Computed values

wurtzite-derived MgGeN2, palladium incorporated on the germanium sublattice, 1 in 8 by DFT-PBEsol → net spin magnetic moment per cell 1.999 μ_B, maximum local spin moment 0.762 μ_B